Formula	Symmetry	Case	Functional	Result
Ba3 In2 Sn2	Immm	-	r²SCAN	volumetric mass density 5.42 g cm⁻³; energy relative to competing phases 18 meV atom⁻¹; cohesive energy (E$_{coh}$) 3.24 eV atom⁻¹; density of states at the Fermi level 0.35 per eV per atom
Cd3 Mg1 S4	Pmn2$_1$	-	DD-RSH-CAM with spin-orbit coupling	calculated DD-RSH-CAM minimum direct gap minus fundamental gap 0.00 eV
Gd3 Ni6 Si2	Im$\bar{3}$m	-	r²SCAN	volumetric mass density 8.69 g cm⁻³; energy relative to competing phases -3 meV atom⁻¹; cohesive energy (E$_{coh}$) 5.07 eV atom⁻¹; density of states at the Fermi level 0.32 per eV per atom
Fe1 Nb1 Se3	P2$_1$/m	-	r2SCAN+rVV10	V/N 21.9 Å³ per atom
La4O	Pm-3m	-	r2SCAN+rVV10	maximum local magnetic moment 0.08 μB; J$_s$ 0.03 T; modulus of the electron spin polarization P(E$_F$) 7 %
Sb3 Sc4	I$\bar{4}$3d	(310) surface, slab: large	RPBE	energy of oxygen adsorption with the revised Perdew–Burke–Ernzerhof (RPBE) functional -3.45 eV
Hg7 S32 Sn1 Zn24	Cm	-	r2SCANh	heat of formation -0.81 eV atom⁻¹
V3N2	R-3c	-	r2SCAN+rVV10	heat of formation -1.21 eV atom⁻¹